Computed values

Formula & Space group & Case & Method & WF [eV] \\
\hline
trigonal Fe$_{6}$Co$_{5}$Ni & P$\bar{3}$m1, No. 164 & (10$\bar{1}$0)-oriented surface, slab thickness = 3.4 Å & DFT (r2SCAN) & 4.29 \\
hexagonal CaNiSi$_{2}$ & P6$_{3}$/mmc, No. 194 & (11$\bar{2}$0)-oriented surface, slab thickness = 9.6 Å & DFT (PBEsol) & 4.02 \\
tetragonal SrRh$_{2}$Zn$_{2}$ & I4/mmm, No. 139 & (100)-oriented surface, slab thickness = 6.4 Å & hybrid DFT (HSE06) & 3.88 \\
orthorhombic Ca$_{2}$YAu$_{2}$AgIn$_{3}$ & Amm2, No. 38 & (010)-oriented surface, slab thickness = 13.5 Å & hybrid DFT (HSE06) & 3.18 \\
Ta$_{2}$WCu & - & thin (110)-oriented layer, roughly 9 Å in thickness, outermost Cu sites occupied by Ag & DFT (PBEsol) & 4.98 \\
Ti4InGa & C2/m & (110) surface, 11.4 Å film & DFT (r2SCAN) & 3.26 \\
hexagonal Hf$_{3}$IrAu$_{2}$Al$_{3}$ & P$\bar{6}$2m, No. 189 & (10$\bar{1}$0)-oriented surface, slab thickness = 5.8 Å & HISS & 3.56 \\
Ru2IrSi3 & P4/mmm & (110) surface, 4.2 Å film & DFT (PBEsol) & 5.07 \\
tetragonal Sc$_{2}$Ag$_{3}$ & I4/mmm, No. 139 & (110)-oriented surface, slab thickness = 4.9 Å & hybrid DFT (HSE06) & 3.65 \\
Na2Fe2OSe2 & I4/mmm & (100) surface, 8.0 Å film & DFT (r2SCAN) & 3.59 \\
Sc$_{4}$SiPS$_{2}$ & - & thin (100)-oriented layer, ~10 Å thick & DFT (PBEsol) & 3.75 \\
MoCr$_{8}$ & - & thin (101)-oriented layer, ≈8-Å-thick layer, film plane {310} in the underlying cubic frame, outermost Cr exchanged for Fe & DFT (PBEsol) & 4.52 \\
hexagonal ScCuGe & P$\bar{6}$2m, No. 189 & (10$\bar{1}$0)-oriented surface, slab thickness = 16.7 Å & r2SCAN+SOC & 3.09 \\
Rh2ZnIn5 & P42/m & (001) surface, 7.1 Å film & r2SCAN+rVV10 & 4.28 \\
cubic MgRuIrGe & F$\bar{4}$3m, No. 216 & (110)-oriented surface, slab thickness = 8.5 Å & WC & 4.51 \\
UBN & Cmcm & (100) surface, 5.3 Å film & PBEsol+SOC & 3.48 \\